DFT results

LC-ωPBE-D3(BJ)/SMD//B3LYP-D4 gives Nb-O bond breaking by H3PO4(aq) in Nb2O5 modeled as a NbO(OH)2-ONbO(OH)2 cluster (3 additional explicit waters, etchant concentration 1 mol/L, via initial coordination of the entering group to the metal) (remark: this method missed its lab check; in ωB97M-V/SMD it lies below a neighboring minimum, so is no barrier from that side; includes the metal's uptake of water; the metal may hold too few waters; forms with a further bridge, which can be much lower, were left out) a relative Gibbs energy of TS2 (hydrogen transfer, 25 °C, separated reactants as zero) of -11.5 kJ mol⁻¹ and a free energy of the Nb–O bond-breaking transition state TS4 relative to the isolated reactants at 25 °C of -7.6 kJ mol⁻¹.

ωB97M-V/C-PCM//B3LYP-D4 predicts that the aqueous cleavage of the Si-Ge bond of Si(GeH3)3-GeH3 (a cluster model of SiGe) by OH⁻ (3 further explicit waters, etchant at 1 mol/L, associative path) (remark: this method missed its lab check; no saddle was found, so a constrained structure stands in for it) has a free energy of the second transition state (Si–Ge bond breaking) relative to the isolated reactants at 25 °C of 58.2 kJ mol⁻¹.

ωB97M-V/SMD//B3LYP-D4 predicts that the aqueous cleavage of the Si-O bond of Si(OH)3-OPO(OH)2 (a cluster model of phosphosilicate glass) by water (helped by H3PO4) (3 further explicit waters, etchant at 1 mol/L, associative path) (remark: this method missed its lab check; in ωB97M-V/SMD it lies below a neighboring minimum, so is no barrier from that side) has a relative Gibbs energy of TS2 (hydrogen transfer, 25 °C, separated reactants as zero) of 27.5 kJ mol⁻¹.

ωB97M-V/C-PCM//B3LYP-D4 gives the aqueous cleavage of the Al-O bond of [Al(OH)3-OSi(OH)3]⁻ (a cluster model of a silicate of Al) by HF with H3O⁺ (with 3 extra waters treated explicitly, 1 mol L⁻¹ preassembled etchant, metal first coordinates the incoming group) (remark: this method missed its lab check; in ωB97M-V/SMD it lies below a neighboring minimum, so is no barrier from that side; includes the metal's uptake of water; the metal may hold too few waters; forms with a further bridge, which can be much lower, were left out) a relative Gibbs energy of TS2 (hydrogen transfer, 25 °C, separated reactants as zero) of -72.0 kJ mol⁻¹.

PBE0-D3(BJ)/SMD//B3LYP-D4 gives the aqueous cleavage of the Si-O bond of Si(OH)2-O in the ring Si(OH)2O(SiH2O) (a cluster model of strained SiO2) by water (helped by H3PO4) (plus 3 explicit H2O, etchant conc. 1 M, proceeding associatively) (remark: this method missed its lab check; in ωB97M-V/SMD it lies below a neighboring minimum, so is no barrier from that side) a Gibbs free energy of TS2 (Si–O bond cleavage with 3 H transfers) relative to the separated reactants at 25 °C of 11.5 kJ mol⁻¹.

LC-ωPBE-D3(BJ)/SMD//B3LYP-D4 predicts that ethylenediamine-promoted Si–Ge bond hydrolysis of the SiGe cluster model Si(GeH$_3$)(OH)$_2$-GeH$_3$ in water (plus 3 explicit H2O, etchant conc. 1 M, proceeding associatively) (remark: this method missed its lab check; in ωB97M-V/SMD it lies below a neighboring minimum, so is no barrier from that side) has a Gibbs free energy of TS2 (Si–Ge bond cleavage with H transfer) relative to the separated reactants at 25 °C of 39.2 kJ mol⁻¹.

ωB97M-V/C-PCM//B3LYP-D4 gives HF$_2$⁻ attack on a Si(OSiH$_3$)$_2$Cl-OSiH$_3$ cluster representing SiO$_2$ with Si–O bond rupture in aqueous medium (plus 3 explicit H2O, etchant conc. 1 M, proceeding associatively) (remark: this method missed its lab check; in ωB97M-V/SMD it lies below a neighboring minimum, so is no barrier from that side) a relative Gibbs energy of TS2 (hydrogen transfer, 25 °C, separated reactants as zero) of 35.1 kJ mol⁻¹.

ωB97M-V/SMD//B3LYP-D4 gives the aqueous cleavage of the P-O bond of PO(OH)2-OPO(OH)2 (a cluster model of phosphosilicate glass) by HF with H3O⁺ (with 3 extra water molecules treated explicitly, 1 mol L⁻¹ preassembled etchant, via an associative pathway) (remark: this method missed its lab check; in ωB97M-V/SMD it lies below a neighboring minimum, so is no barrier from that side) a relative Gibbs energy of TS2 (hydrogen transfer, 25 °C, separated reactants as zero) of 36.9 kJ mol⁻¹.

ωB97M-V/C-PCM//B3LYP-D4 gives aqueous Ge-Si scission with the HF/H$_3$O⁺ pair as the etchant (Ge(SiH$_3$)(OH)$_2$-SiH$_3$ cluster for SiGe) (with 3 extra water molecules treated explicitly, 1 mol L⁻¹ preassembled etchant, via an associative pathway) (remark: this method missed its lab check; in ωB97M-V/SMD it lies below a neighboring minimum, so is no barrier from that side) a Gibbs free energy of TS2 (Ge–Si bond cleavage with H transfer) relative to the separated reactants at 25 °C of 173.7 kJ mol⁻¹ and a G$_{rel}$ of the 3rd TS (2 H transfers, T = 25 °C, separated reactants as reference) of 171.5 kJ mol⁻¹.

LC-ωPBE-D3(BJ)/SMD//B3LYP-D4 gives the aqueous cleavage of the Si-Ge bond of SiH(GeH3)2-GeH3 (a cluster model of SiGe) by HF2⁻ (3 further explicit waters, etchant at 1 mol/L, associative path) (remark: this method missed its lab check; no saddle was found, so a constrained structure stands in for it) a free energy of the second transition state (Si–Ge bond breaking) relative to the isolated reactants at 25 °C of 114.8 kJ mol⁻¹.

PBE0-D3(BJ)/SMD//B3LYP-D4 gives the aqueous cleavage of the Si-O bond of SiH-O at a corner of the cage Si4O6, whose other corners bear H (a cluster model of hydrogen silsesquioxane) by HF (plus 3 explicit H2O, etchant conc. 1 M, proceeding associatively) (remark: this method missed its lab check; in ωB97M-V/SMD it lies below a neighboring minimum, so is no barrier from that side) a Gibbs free energy of TS2 (Si–O bond cleavage with 2 H transfers) relative to the separated reactants at 25 °C of 14.0 kJ mol⁻¹.

DLPNO-CCSD(T)/CBS//B3LYP-D4 plus ωB97M-V/SMD solvation gives the H$_3$O⁺-promoted hydrolysis of the Si–N bond of the Si3N4 model cluster Si(NH$_2$)(OH)$_2$-NH$_2$ in water (plus 3 explicit H2O, etchant conc. 1 M, proceeding associatively) (remark: this method missed its lab check; in ωB97M-V/SMD it lies below a neighboring minimum, so is no barrier from that side) a relative Gibbs energy of TS2 (hydrogen transfer, 25 °C, separated reactants as zero) of -4.7 kJ mol⁻¹ and a G$_{rel}$ of the 3rd TS (2 H transfers, T = 25 °C, separated reactants as reference) of 1.2 kJ mol⁻¹.

ωB97M-V/C-PCM//B3LYP-D4 predicts that the aqueous cleavage of the Si-O bond of Si(OSi(OH)3)2F-OSi(OH)3 (a cluster model of SiO2) by HF with H3O⁺ (with 3 extra water molecules treated explicitly, 1 mol L⁻¹ preassembled etchant, via an associative pathway) (remark: this method missed its lab check; in ωB97M-V/SMD it lies below a neighboring minimum, so is no barrier from that side) has a Gibbs free energy of TS2 (Si–O bond cleavage with H transfer) relative to the separated reactants at 25 °C of 58.6 kJ mol⁻¹.

r²SCAN-D4/SMD//B3LYP-D4 gives the Si–Si cleavage step in silicon wet etching by aqueous HF$_2$⁻ with NH$_4$⁺ (cluster model Si(SiH$_3$)F$_2$-SiH$_3$) (with 3 extra water molecules treated explicitly, 1 mol L⁻¹ preassembled etchant, via an associative pathway) (remark: this method missed its lab check; no saddle was found, so a constrained structure stands in for it) a Gibbs energy change from the separated reactants to transition state 2 (Si–Si bond scission) at 25 °C of 63.3 kJ mol⁻¹ and a Gibbs free energy change from the separate reactants to transition state 3 (forming the Si–F bond and transferring H) at 25 °C of 58.7 kJ mol⁻¹.

ωB97M-V/SMD//B3LYP-D4 gives aqueous-phase silicon–nitrogen bond hydrolysis assisted by HF in silicon nitride modeled as the Si(NH$_2$)$_3$-NHSiH$_3$ cluster (plus 3 explicit H2O, etchant conc. 1 M, proceeding associatively) (remark: this method missed its lab check; in ωB97M-V/SMD it lies below a neighboring minimum, so is no barrier from that side) a TS2 free energy vs. free reactants (2 H transfers, 25 °C) of 15.3 kJ mol⁻¹.

PBE0-D3(BJ)/SMD//B3LYP-D4 predicts that the aqueous cleavage of the Si-Si bond of SiH3-SiH3 (a cluster model of silicon) by F⁻ with NH4⁺ (with 3 extra water molecules treated explicitly, 1 mol L⁻¹ preassembled etchant, via an associative pathway) (remark: this method missed its lab check; no saddle was found, so a constrained structure stands in for it) has a Gibbs energy change from the separated reactants to transition state 2 (Si–Si bond scission) at 25 °C of 95.9 kJ mol⁻¹ and a Gibbs free energy of TS3 (Si-O bond formation) relative to the separated reactants at 25 °C of 103.1 kJ mol⁻¹.

PBE0-D3(BJ)/SMD//B3LYP-D4 gives the reaction in which aqueous H$_2$O$_2$ retains its O–O bond while splitting the Hf–N bond of a Hf(OH)$_3$-NHHf(OH)$_3$ cluster mimicking an oxidized hafnium nitride surface (plus 3 explicit H2O, etchant conc. 1 M, route beginning with attachment of the incoming group to the metal) (remark: this method missed its lab check; in ωB97M-V/SMD it lies below a neighboring minimum, so is no barrier from that side; includes the metal's uptake of water; the metal may hold too few waters; forms with a further bridge, which can be much lower, were left out) a Gibbs free energy of TS2 (Hf–O bond formation with H transfer) relative to the separated reactants at 25 °C of -153.5 kJ mol⁻¹.

ωB97M-V/C-PCM//B3LYP-D4 predicts that the aqueous cleavage of the Si-O bond of SiH(SiH3)2-OH (a cluster model of silicon) by HF with H3O⁺ (with 3 extra water molecules treated explicitly, 1 mol L⁻¹ preassembled etchant, via an associative pathway) (remark: this method missed its lab check; no saddle was found, so a constrained structure stands in for it) has a free energy of the second transition state (Si–O bond breaking) relative to the isolated reactants at 25 °C of 36.2 kJ mol⁻¹.

PBE0-D3(BJ)/SMD//B3LYP-D4 gives the cleavage of the Ge–Ge bond in Ge(GeH$_3$)$_2$(OH)-GeH$_3$ (Ge cluster model) by HF in aqueous solution (1 M etchant, +3 explicit H2O, direct reaction, no adduct formed) (remark: this method missed its lab check; in ωB97M-V/SMD it lies below a neighboring minimum, so is no barrier from that side) a relative Gibbs energy of TS2 (hydrogen transfer, 25 °C, separated reactants as zero) of 125.3 kJ mol⁻¹.

r²SCAN-D4/SMD//B3LYP-D4 predicts that H$_2$PO$_4$⁻ attack on a MoO$_2$(OH)-OMoO$_2$OH cluster representing MoO$_3$ with Mo–O bond rupture in aqueous medium (plus 3 explicit H2O, etchant conc. 1 M, route beginning with attachment of the incoming group to the metal) (remark: this method missed its lab check; the vibrations don't confirm a saddle; includes the metal's uptake of water; the metal may hold too few waters; forms with a further bridge, which can be much lower, were left out) has a free energy of the second transition state (Mo–O bond breaking) relative to the isolated reactants at 25 °C of -25.2 kJ mol⁻¹.

ωB97M-V/SMD//B3LYP-D4 gives Si–O bond scission in aqueous Si(OSiH$_3$)$_2$F-OSiH$_3$, a molecular model of SiO$_2$, by H2O with the aid of NH$_3$ (plus 3 explicit H2O, etchant conc. 1 M, proceeding associatively) (remark: this method missed its lab check; in ωB97M-V/SMD it lies below a neighboring minimum, so is no barrier from that side) a TS2 free energy vs. free reactants (2 H transfers, 25 °C) of 52.0 kJ mol⁻¹ and a G(TS3, Si-O breaking + H transfer) − G(separated reactants) at 25 °C of 51.8 kJ mol⁻¹.

PBE0-D3(BJ)/SMD//B3LYP-D4 predicts that the hydrolytic cleavage of the Ge-Ge bond of GeH(GeH$_3$)$_2$-GeH$_3$ in liquid water (cluster model for Ge) (pure water, 3 explicit water molecules added, direct reaction, no adduct formed) (remark: this method missed its lab check; in ωB97M-V/SMD it lies below a neighboring minimum, so is no barrier from that side) has a relative Gibbs energy of TS2 (hydrogen transfer, 25 °C, separated reactants as zero) of 154.0 kJ mol⁻¹ and a Gibbs free energy of TS3 (H transfer) relative to the separated reactants at 25 °C of 149.2 kJ mol⁻¹.

ωB97M-V/SMD//B3LYP-D4 predicts that the aqueous cleavage of the Si-Si bond of SiF-Si across the dimer of a nine-atom cage cut from Si(100) and capped with H (a cluster model of silicon) by F⁻ (3 further explicit waters, etchant at 1 mol/L, associative path) (remark: this method missed its lab check; no saddle was found, so a constrained structure stands in for it) has a Gibbs energy change from the separated reactants to transition state 2 (Si–Si bond scission) at 25 °C of 26.9 kJ mol⁻¹ and a Gibbs free energy of TS3 (Si-O bond formation) relative to the separated reactants at 25 °C of 28.6 kJ mol⁻¹.

LC-ωPBE-D3(BJ)/SMD//B3LYP-D4 gives the aqueous cleavage of the Si-H bond of SiH(SiH3)2-H (a cluster model of silicon) by two HF (with 3 extra water molecules treated explicitly, 1 mol L⁻¹ preassembled etchant, via an associative pathway) (remark: this method missed its lab check; in ωB97M-V/SMD it lies below a neighboring minimum, so is no barrier from that side) a Gibbs free energy ΔG at 25 °C of the second transition state, in which the Si–H bond breaks and hydrogen is transferred, referenced to infinitely separated reactants of 94.0 kJ mol⁻¹.

PBE0-D3(BJ)/SMD//B3LYP-D4 predicts that the aqueous cleavage of the B-O bond of [B(OH)F2-OSiH3]⁻ (a cluster model of borosilicate glass) by HF with H3O⁺ (3 further explicit waters, etchant at 1 mol/L, its parts already together, dissociative path) (remark: this method missed its lab check; no saddle was found, so a constrained structure stands in for it) has a Gibbs free energy of TS2 (B–F bond formation with H transfer) relative to the separated reactants at 25 °C of 33.6 kJ mol⁻¹.

LC-ωPBE-D3(BJ)/SMD//B3LYP-D4 predicts that hydrolytic cleavage of the gallium–phosphorus bond of the GaP model compound Ga(OH)$_2$(H$_2$O)-PH$_2$ by H2O in an aqueous medium (no further explicit waters, etchant at 1 mol/L, hydrolysis) (remark: this method missed its lab check; in ωB97M-V/SMD it lies below a neighboring minimum, so is no barrier from that side; includes the metal's uptake of water; the metal may hold too few waters) has a free energy of the second transition state (Ga–P bond breaking) relative to the isolated reactants at 25 °C of 13.3 kJ mol⁻¹.

r²SCAN-D4/SMD//B3LYP-D4 predicts that the aqueous oxidation of the Si-Si bond of SiF3-SiH3 (a cluster model of silicon) by HO2⁻ (3 further explicit waters, etchant at 1 mol/L, multistep oxidation) (remark: this method missed its lab check; in ωB97M-V/SMD it lies below a neighboring minimum, so is no barrier from that side) has a TS2 free energy vs. free reactants (2 H transfers, 25 °C) of -8.2 kJ mol⁻¹ and a free energy of the Si–O bond-breaking transition state TS4 relative to the isolated reactants at 25 °C of -38.9 kJ mol⁻¹.

LC-ωPBE-D3(BJ)/SMD//B3LYP-D4 gives aqueous-phase silicon–nitrogen bond hydrolysis assisted by H$_3$PO$_4$ in silicon nitride modeled as the Si(OH)$_3$-NH$_2$ cluster (plus 3 explicit H2O, etchant conc. 1 M, proceeding associatively) (remark: this method missed its lab check; in ωB97M-V/SMD it lies below a neighboring minimum, so is no barrier from that side) a relative Gibbs energy of TS2 (hydrogen transfer, 25 °C, separated reactants as zero) of -9.1 kJ mol⁻¹.

ωB97M-V/C-PCM//B3LYP-D4 predicts that the aqueous cleavage of the Sb-O bond of Sb(OH)2-OSb(OH)2 (a cluster model of the native oxide of a III-V compound of Sb) by H3PO4 (plus 3 explicit H2O, etchant conc. 1 M, proceeding associatively) (remark: this method missed its lab check; no saddle was found, so a constrained structure stands in for it) has a free energy of the second transition state (Sb–O bond breaking) relative to the isolated reactants at 25 °C of 18.6 kJ mol⁻¹.

PBE0-D3(BJ)/SMD//B3LYP-D4 predicts that the [B(OH)F$_2$-OSiH$_3$]⁻ + HF$_2$⁻ reaction (B–O bond cleavage, aqueous, cluster model of borosilicate glass) (3 extra explicit H2O, [etchant] = 1 M, dissociative mechanism) (remark: this method missed its lab check; no saddle was found, so a constrained structure stands in for it; continuum solvation is poor at so high a charge) has a Gibbs free energy of TS2 (B–F bond formation) relative to the separated reactants at 25 °C of 84.7 kJ mol⁻¹.

LC-ωPBE-D3(BJ)/SMD//B3LYP-D4 predicts that Ge-Te bond oxidation in an aqueous medium with Br$_2$ as the oxidizing agent (GeTe represented by a GeH$_2$(OH)-TeGeH$_3$ cluster) (3 extra explicit H2O, [etchant] = 1 M, multistep oxidation pathway) (remark: this method missed its lab check; the vibrations don't confirm a saddle) has a Gibbs energy of the second transition state relative to the separated reactants (Ge-O forms, Ge-Te breaks and Br-Br breaks, 25 °C) of -39.8 kJ/mol.

r²SCAN-D4/SMD//B3LYP-D4 predicts that the aqueous cleavage of the Si-O bond of Si(OH)-O at a corner of the cage Si4O6, whose other corners bear H (a cluster model of SiO2) by HF (plus 3 explicit H2O, etchant conc. 1 M, proceeding associatively) (remark: this method missed its lab check; in ωB97M-V/SMD it lies below a neighboring minimum, so is no barrier from that side) has a Gibbs free energy of TS2 (Si–O bond cleavage with H transfer) relative to the separated reactants at 25 °C of 13.8 kJ mol⁻¹.